Compound  Space group  Case  Theory  Remark  Highest optical phonon frequency at Γ [cm-1]
GeS  P3m1  -  rev-vdW-DF2  without LO-TO splitting  343
MgZrRhAl  F-43m  -  PET-OMat-S (machine-learned potential)  without LO-TO splitting  320
VTaN2  P31m  -  PBEsol  without LO-TO splitting  707
SnCdSe2  P4/mmm  same cell size and shape as CdPbSe2  r2SCAN  without LO-TO splitting  106
CuRuHfMg  F-43m  -  PBEsol  without LO-TO splitting  295
In2Li2Se3Te  C2  -  PET-MAD-S 1.6 (machine-learned potential)  without LO-TO splitting  339
ZnBeSi2As4  I-4  -  PBEsol  without LO-TO splitting  515
CuCo3Ta2  R-3m  under +6.75% shear between [0001] and [1-100]  HSE06  without LO-TO splitting  434
SnNi6Ta  P4/mmm  +2% (110) biaxial strain  PET-OMat-S (machine-learned potential)  without LO-TO splitting  242
TiMoPtNi  Pmmm  -  PBEsol  without LO-TO splitting  302
Ga5Al3TeSe7  P3m1  -0.75% biaxial strain in the (0001) plane  rVV10  without LO-TO splitting  437
Lu3Se2SF3  R32  -  r2SCAN  without LO-TO splitting  375
ZnRu3  P-6m2  +2% equibiaxial strain in (10-10), other strain components zero  r2SCAN  without LO-TO splitting  257
SnPb3O6  R-3  at 6 gigapascals  PBEsol0  without LO-TO splitting  768
BiAu4In4Sb3  P-43m  -  HSE06  without LO-TO splitting  135
VTaSi  Imma  -  MACE-MPA-0 (machine-learned potential)  without LO-TO splitting  412
In3Sc2YSe6  C2/m  -  PBEsol  without LO-TO splitting  250
SnPbLa2O6  R-3  -  PET-OMAD-S (machine-learned potential)  without LO-TO splitting  555
V2TiZrSi2  P4mm  -  PET-MAD-S 1.6 (machine-learned potential)  without LO-TO splitting  404
AuCuPb2O4  P4/mmm  -  r2SCAN  without LO-TO splitting  669
PbZnCu2Se4  I-4  at 4 gigapascals  PBEsol  without LO-TO splitting  235
Heusler SnCo2Sc  -  -1.5% (001) biaxial strain  HSE06  doubtful; without LO-TO splitting  268
ZnSc2BaSe5  I4/mcm  -  PET-MAD-S 1.6 (machine-learned potential)  without LO-TO splitting  283
Sr2BaS3  Immm  -  SevenNet-l3i5 (machine-learned potential)  without LO-TO splitting  286